Y2Mg2O5 (space group No. 164) by DFT-r2SCAN -> volume per atom 13 A^3/atom
Re2FeB6 (space group No. 194) by DFT-r2SCAN -> G-modulus 268 GPa, elastic modulus (E) 630 GPa
Y2NiSnSe6 (space group Pnma) by DFT-r2SCAN -> net spin moment 0.0 μ_B/atom
Bi2IrO7 (space group No. 2) by r²SCAN+rVV10 -> crystal density 9.48 g/cm³, E_compound − E_competing phases 95 meV per atom, cohesive energy of the solid 4.19 eV/atom, electronic DOS g(EF) 0.06 per eV per atom